Br2Cl4Cs2Se [No. 139] (-1.5% biaxial strain in the (001) plane) was studied in GGA-PBEsol, where its lowest optical phonon at the zone centre (negative if imaginary) equals 38.86 cm⁻¹, its mean electronic relative permittivity equals 3.874, its long-wavelength refractive index (mean over directions) equals 1.968 and its birefringence (extraordinary less ordinary index) equals 0.114. Within GGA-PBEsol, GeNaSb [No. 156] is found to have a lowest optical phonon at the zone centre (negative if imaginary) of 82.49 cm⁻¹. Within DFT-LDA, PbGe2Te3 [Cm] (-1% biaxial strain in the (001) plane) (remark: doubtful: the k-points may have missed a band edge, or a crossing of bands) is found to have a calculated smallest direct gap of 0.757 eV. Within HSE, OSc6Sn2 [No. 225] is found to have an energy of formation of -1.05 eV/atom. Al5Ga2InN8 [No. 6] was studied in GGA-PBEsol, where its hole mass (harmonic mean over directions) equals 0.691 m_e, its shear modulus (Hill average) equals 104.1 GPa, its Young's modulus (Hill average) equals 263.7 GPa, its highest zone-centre vibration of the computed cell equals 736.8 cm⁻¹, its energy of mixing from GaAl3N4 and GaIn3N4 in the Pmn21 structure equals 21.23 meV/atom and its Poisson's ratio (Hill average) equals 0.267. O6Sb2SnSr [No. 146] (+4.5% uniaxial strain along [0001]) was studied in HSE12, where its calculated smallest direct gap equals 4.757 eV. Within BEEF-vdW, Pd3Si [No. 12] is found to have a density of states within about 0.4 eV of the Fermi level of 0.298 states/eV per atom. ZnP2 [P63/mmc] (on the lattice of HgP2) was studied in optB88-vdW, where its density of states within about 0.2 eV of the Fermi level equals 0.022 states/eV per atom. CaRu2S6 [No. 162] was studied in r²SCAN, where its shear modulus (Hill average) equals 62.42 GPa, its Young's modulus (Hill average) equals 155.6 GPa, its elastic constant C11 equals 194.0 GPa, its elastic constant C12 equals 85.99 GPa, its elastic constant C13 equals 60.72 GPa and its elastic constant C33 equals 137.5 GPa. Within HSE, Cs2K2Mg4SbAs3 [I4mm] (-0.75% biaxial strain in the (001) plane) is found to have a strain normal to the (001) plane of 0.837 %. CTi2Zr [No. 194] was studied in OFR2, where its energy of formation equals -0.54 eV/atom. CaMnP2V [No. 119] was studied in r²SCAN (remark: doubtful: it relaxed to a cell whose proportions differ from the given one's by over 8%), where its energy of formation equals -0.95 eV/atom. GeHfO4 [No. 18] was studied in r²SCAN, where its calculated smallest direct gap equals 3.810 eV. La4Cu2LiZnSi4 [Imm2] was studied in SevenNet-l3i5 (machine-learned potential) (remark: doubtful: the cell and its end members may not have kept one structure), where its energy of mixing from La2CuZnSi2 and La2CuLiSi2 in the P-6m2 structure equals -11.60 meV/atom. AgF5Fr [No. 12] (-1% biaxial strain in the (010) plane) was studied in HSE, where its calculated band gap equals 0.00 eV. Within r2SCAN-L, NNbTa [No. 157] is found to have an energy of formation of -1.00 eV/atom. Within HSE, Na2TlInBr4 [P2/m] (+3% uniaxial strain along [100]) is found to have a lattice constant a of 7.921 Å, a lattice constant b of 4.406 Å, a lattice constant c of 7.914 Å, a density of 4.353 g/cm³, a mean distance to the nearest neighbour of 3.116 Å and a shortest distance from Br to its first shell of neighbours of 3.037 Å. ZnSc2In [Pmmm] was studied in HSE, where its lowest optical phonon at the zone centre (negative if imaginary) equals 114.7 cm⁻¹. Within r²SCAN, LuBiO4 [C2/c] is found to have a lowest optical phonon at the zone centre (negative if imaginary) of 83.86 cm⁻¹, a mean lattice thermal conductivity at 300 K of 3.649 W/(m K) and a mean lattice thermal conductivity at 300 K with a single isotope of each element of 3.651 W/(m K). GeSbZr [No. 129] (+2% uniaxial strain along [001], other dimensions held) was studied in GGA-PBEsol (remark: without LO-TO splitting), where its top optical phonon equals 209 cm-1. Within r²SCAN, GaHf2Sb3 [No. 115] (at 3 GPa) is found to have a lowest optical phonon at the zone centre (negative if imaginary) of 80.27 cm⁻¹. Within PET-OMAD-S (machine-learned potential), CHfZr [No. 156] is found to have a volume of 16.5 Å³/atom. F6TaTl [No. 166] was studied in PET-MAD-S 1.6 (machine-learned potential), where its energy of formation equals -3.23 eV/atom. YAlSe3 [P3m1] was studied in mBEEF (remark: doubtful: it includes the strain energy of another functional's geometry), where its energy of formation equals -1.47 eV/atom. Within r²SCAN, As2EuMg2 [No. 164] (-0.5% biaxial strain in the (0001) plane) is found to have a lowest optical phonon at the zone centre (negative if imaginary) of 98.71 cm⁻¹. AuFe2Ni3 [No. 123] (on the lattice of Fe2Ni3Cu) was studied in GGA-PBEsol, where its net moment equals 1.10 μB/atom. AlGaRu2 [No. 123] was studied in PET-OMat-S (machine-learned potential), where its volume equals 13.7 Å³/atom. Within r²SCAN, RuAuZn2 [P4/mmm] is found to have a density of 12.47 g/cm³, a mean distance to the nearest neighbour of 2.660 Å, a lattice constant a of 4.114 Å, a lattice constant c of 3.373 Å and a mean distance from the Au site to its 12 nearest neighbours of 2.743 Å. Ir3Rh [No. 221] was studied in GGA-PBEsol (remark: without LO-TO splitting), where its top optical phonon equals 215 cm-1. Within MACE-MPA-0 (machine-learned potential), AlFe6Ga3V2 [No. 71] is found to have a bulk modulus of 181 GPa. Within rVV10, TiPt2S3Se3 [P3m1] is found to have a bulk modulus of 44 GPa. Within SG4, Nb6PtRh [No. 200] is found to have an energy of formation of -0.36 eV/atom.